Computed values

With HSE06, we obtain for HfPtNiIn (F-43m, cubic) a density of states within about 0.2 eV of the Fermi level of 0.471 states/eV per atom and a mean Fermi velocity of 5.501 10⁵ m/s.

Calculations on PdAuIn (Imma, orthorhombic) with OFR2 yield a density of states within about 0.2 eV of the Fermi level of 0.246 states/eV per atom.

Calculations on Ta2V2CN (P3m1, trigonal) with HSE06 yield a density of states within about 0.2 eV of the Fermi level of 0.325 states/eV per atom.

With PBEsol, we obtain for Ga2GeS (R-3m, rhombohedral) (in the Sc2GeS lattice) a density of states within about 0.2 eV of the Fermi level of 0.449 states/eV per atom and a mean Fermi velocity of 8.082 10⁵ m/s.

Calculations on YRu2Cu2C (P4/mmm) with PBEsol yield a density of states within about 0.2 eV of the Fermi level of 0.713 states/eV per atom, a shear modulus (Hill average) of 60.89 GPa, a Young's modulus (Hill average) of 165.0 GPa, an elastic constant C11 of 389.9 GPa, an elastic constant C12 of 95.41 GPa and an elastic constant C13 of 132.2 GPa.

With LDA+SOC, we obtain for Ta3Nb2Zn (P4/mmm, tetragonal) a density of states within about 0.2 eV of the Fermi level of 0.964 states/eV per atom.

With r2SCAN+SOC, we obtain for Ta8Al (I4/mmm, tetragonal) ((001) biaxial strain, ε = +0.5%) a density of states within about 0.2 eV of the Fermi level of 1.006 states/eV per atom, an energy relative to the unstrained cell of 0.683 meV/atom and a mean in-plane stress, positive in tension of 0.953 GPa.

With rVV10, we obtain for Hf2Co (I4/mcm) a density of states within about 0.2 eV of the Fermi level of 1.130 states/eV per atom.